Computed values

## EuO₃S₂ (space group C2/m)
r2SCAN+rVV10 results
remark: the magnetic order is undecided
magnetic moment: 1.17 μB per atom

## gamma-copper(I) bromide
r2SCANh results
magnetic moment: 0.00 μB per atom

## Ag₂K₃O₄ (space group C2/m)
r2SCAN results
magnetic moment: 0.00 μB per atom

## KMoF3 (space group I4/mcm)
r2SCAN results
magnetic moment: 0.00 μB per atom

## Mn₂OSe (space group P4/mmm)
r2SCAN+rVV10 results
magnetic moment: 0.00 μB per atom

## Hf2Rh5AlB2 (space group P4/mbm)
PBE results
magnetic moment: 0.00 μB per atom

## Ba₂CdP₂ (space group Cmc2₁)
PBE results
magnetic moment: 0.00 μB per atom

## LiLuO2 (space group I41/amd)
HSE06 results
magnetic moment: 0.00 μB per atom

## CaEu₄N₃ (space group R-3m)
r2SCAN results
remark: the magnetic order is undecided
magnetic moment: 3.58 μB per atom

## manganese tetrafluoride (MnF₄) (space group I4₁md)
r2SCAN results
magnetic moment: 0.60 μB per atom

## titanium dioxide (TiO₂) (space group Fd-3m)
HSE06 results
magnetic moment: 0.00 μB per atom

## I₆TiZr₂ (space group P-1)
r2SCAN+rVV10 results
magnetic moment: 0.00 μB per atom

## Al₂Cu₂Zn (space group P-3m1)
r2SCAN results
magnetic moment: 0.00 μB per atom

## Cl₁₂Mn₃W₂ (space group P31m)
r2SCAN+U+rVV10 results
magnetic moment: 0.29 μB per atom

## TaNbB2 (space group Pmc21)
PBE results
magnetic moment: 0.00 μB per atom

## H₉Li₃Rh₂ (space group P-3m1)
r2SCAN results
magnetic moment: 0.00 μB per atom